Simulation summary

triclinic Co4Pt6Ni2Cu3Au (P1, no. 1) was studied in DFT-PBEsol, where its magnetic moment per atom equals 0.61 Bohr magnetons per atom.

Within DFT-HSE06, tetragonal Rh4Ni (I4/mmm, no. 139) is found to have a DOS near E_F (about ±0.4 eV) of 0.909 states/eV per atom.

Within DFT-r2SCAN, a film, in (001) orientation, of Pd6NiAl2 (t_film ≈ 12 Å, surface ∥ parent {110}_tet, In replacing the outermost Al) is found to have a workfunction of 4.57 eV.

the rhombohedral LaNiCuGa(11-20) surface (R3m, no. 160) (6.3 Å thick) was studied in PET-OMat-S (machine-learned potential), where its γ_surf equals 1.11 J m⁻².

rhombohedral MgHf3N (R-3m, no. 166) was studied in DFT-r2SCAN, where its calculated E_gap equals 0.00 eV.

A neutral vacancy on the Ga sublattice (VGa) (4-fold site) in tetragonal Ba2Ga3Al4Ge (P-4m2, no. 115) (supercell of 40 atoms) was studied in r²SCAN+SOC, where its DOS near E_F (about ±0.4 eV) equals 0.268 states/eV per atom.

LaPdZn2Si (Imm2) was studied in DFT-r2SCAN, where its formation energy equals -0.65 eV atom⁻¹.

Within r²SCAN+rVV10, Au substituting for Mo (AuMo) in orthorhombic MoO3 (12.5% Au doping) is found to have a total spin moment per cell of 1 μB and a maximum spin magnetic moment on a single atom of 0.839 μB.

the tetragonal YNiP2(100) surface (I-4m2, no. 119) (5.7 Å thick) was studied in DFT-r2SCAN, where its mean nearest-neighbour (NN) spacing equals 2.338 Å, its distance between the top and bottom atomic planes of the slab equals 3.901 Å and its minimum distance between any two atoms equals 2.141 Å.

the rhombohedral Ba2AuP(11-20) surface (R-3m, no. 166) (9.3 Å thick) was studied in DFT-r2SCAN, where its ionisation energy equals 3.20 eV.

the marcasite-type OsTe2(010) surface (6.4 Å thick) was studied in DFT-r2SCAN, where its E_vac − E_CBM equals 4.77 eV.

monoclinic MgMnIn4Se3S5 (Cm, no. 8) was studied in DFT-r2SCAN (remark: doubtful: so small a gap may close between the k-points), where its calculated E_gap equals 0.09 eV.

Within DFT-r2SCAN, the trigonal Mg6Pt2Ag(10-11) surface (P-3m1, no. 164) (10.8 Å thick) is found to have a DOS near E_F (about ±0.2 eV) of 0.408 states/eV per atom.

Within DFT-r2SCAN, the tetragonal MgSc4Al5(101) surface (P4/mmm, no. 123) (6.2 Å thick) is found to have a γ_surf of 1.43 J m⁻².

Within DFT-HSE06, triclinic SrAsP2 (P-1, no. 2) is found to have a Hill shear modulus of 27.29 GPa, an aggregate Young's modulus Y (VRH) of 68.66 GPa, a ν_VRH of 0.258, a longitudinal wave velocity of the polycrystalline aggregate of 4.594 km s⁻¹, a transverse wave speed c_T in a polycrystalline solid of 2.623 km s⁻¹ and a Debye temperature from elastic constants of 303.0 K.

A free-standing 2D crystal of rhombohedral SiSbSe3 (R-3, no. 148) (2 monolayers) was studied in r²SCAN+D3(BJ)-ATM+SOC, where its E_vac − E_CBM equals 4.29 eV.

P substituting for O (PO) (next to 2 Cu) in orthorhombic Ca2CuO3 (Immm, no. 71) (1-in-15 replacement) was studied in DFT-PBEsol, where its DOS near E_F (about ±0.4 eV) equals 0.213 states/eV per atom.

Within HSE06+D3, SbSeBr (P3m1) is found to have an incompressibility of 20 GPa.

A neutral vacancy on the Bi sublattice (VBi) in monoclinic CsBiO2 (C2/c, no. 15) (32-atom simulation cell, with respect to the elemental phases) was studied in DFT (LDA) (remark: doubtful: it includes the strain energy of another functional's geometry), where its E_form equals 4.37 eV.

Au substituting for Pd in L12 Pd3Sn (Pm-3m) (1 in 24) was studied in r²SCAN+rVV10, where its substitution energy equals 0.38 eV.

Within DFT-r2SCAN, F substituting for C (site 1 of 2) in Nb4WC2N3 (P3m1) (1 in 8) is found to have a DOS near E_F (about ±0.4 eV) of 0.252 states/eV per atom.

Within r²SCAN+D3(BJ)-ATM+SOC, the (100) surface of BaIrAs2 (Cmcm) (11.5 Å film) (remark: doubtful: it includes the strain energy of another functional's geometry) is found to have a γ_surf of 1.04 J m⁻².

Within vdW-DF-cx, the orthorhombic Ba2PN3(110) surface (Cmcm, no. 63) (16.4 Å thick) (remark: doubtful: it includes the strain energy of another functional's geometry) is found to have a γ_surf of 0.98 J m⁻².

Neutral antisite Pb on the Ni sublattice (PbNi) in monoclinic Na2NiPbO4 (P2/m, no. 10) (32-atom simulation cell, with respect to the elemental phases) was studied in r²SCAN+rVV10 (remark: doubtful: it includes the strain energy of another functional's geometry), where its E_form equals 1.59 eV.

A neutral vacancy on the H sublattice (VH) in cubic Fr2PdH6 (Fm-3m, no. 225) (supercell of 36 atoms) was studied in DFT-r2SCAN, where its calculated occupied-unoccupied gap equals 1.219 eV.

monoclinic Ta2NbSe6H3 (Cm, no. 8) was studied in PET-MAD-S 1.6+D3(BJ) (machine-learned potential), where its Hill shear modulus equals 30.11 GPa, its aggregate Young's modulus Y (VRH) equals 75.50 GPa, its maximum zone-centre vibrational frequency of the computational cell equals 1342 1/cm, its TaSe2H–NbSe2H mixing energy (R3m endmembers as reference) equals 1.852 meV per atom and its ν_VRH equals 0.254.

Within r²SCAN+D4+SOC, Se substituting for S (SeS) (next to 2 Cd and 2 Zn) in tetragonal CdZnS2 (I-4m2, no. 119) (1-in-16 replacement) is found to have a substitution energy of 0.36 eV.

The (10-10) surface of La2AsTe (R-3m) (11.4 Å film) was studied in optB88-vdW, where its DOS near E_F (about ±0.2 eV) equals 0.531 states/eV per atom.

Within DFT-HSE06, a film, in (10-10) orientation, of VNi3 (roughly 8 angstroms thick) is found to have a workfunction of 4.83 eV.

Within MACE-MPA-0 (machine-learned potential), the tetragonal Nb2Pt(101) surface (I4/mcm, no. 140) (10.0 Å thick) is found to have a γ_surf of 2.02 J m⁻².

Within DFT-r2SCAN, Pb substituting for In (PbIn) (site 3 of 3) in orthorhombic In3As2Sb (Cmc21, no. 36) (8.33% Pb doping) is found to have an a-axis lattice constant of 4.462 Å, a unit cell dimension b of 23.02 Å, a c-axis length of 7.284 Å, a mean dopant–neighbour distance over the 4 closest atoms of 2.851 Å and a relative change in mean atomic volume of 1.739 %.

Within DFT-HSE06, a free-standing 2D crystal of Ge2Si10H3 (outermost H replaced by F) is found to have an ionisation energy of 7.21 eV.